Compound, Space group, Case, Method, Remark, "b(⁹¹Zr) (axial hf coupling, A∥ = a + 2b) [MHz]"
monoclinic zirconium oxide, P21/c, "aluminum-nitrogen pair (Al_{Zr}–N_{O}), charge +1, spin 1/2, on the O site with 3 Zr at a mean 2.09 Å, about C1 symmetry, nucleus: Zr with 6 O at 2.03 to 2.30 Å and 1 N at 2.24 Å, 2.24 Å from the atom with the most spin", PBEsol on HSE06 geometries, this charge is never the stable one; the isotropic part lacks core polarization, 0.56
HfZrO4, Pc, "F on O's site next to Sc on Hf's site, polar orthorhombic phase, Hf and Zr in alternate (001) planes, charge +1, spin 1/2, on the O site with 2 Hf and 1 Zr at a mean 2.11 Å, about C1 symmetry, nucleus: Zr with 7 O at 2.09 to 2.24 Å, 2.16 Å from the atom with the most spin", HSE, "a lower, rearranged state exists; the isotropic part lacks core polarization", 0.54